First-principles data

compound; space group; experiment; method; calculated E_g [eV]
Cu2HgGeS4; Pc; Cu2HgGeS4 (high-temperature orthorhombic, Pmn21): band gap 1.6 eV; HSE06; 1.36
monoclinic Nb7TiLi24O32; Cm, monoclinic; -; HSE06; 1.72